Computed values

According to PBEsol on HSE06 geometries, Ge on Si's site next to interstitial H in diamond cubic Si (Fd-3m) (charge 0, spin 1/2, about C3v symmetry, nucleus: Si with 4 Si at 2.36 Å, 4.46 Å from the atom with the most spin, mean of 3 alike) (remark: this charge is never the stable one; probably depends on the cell's size; the isotropic part lacks core polarization) has a Fermi-contact hyperfine coupling a for silicon-29 of -11.4 MHz and a b(²⁹Si) (A∥ = a + 2b) of -0.23 MHz.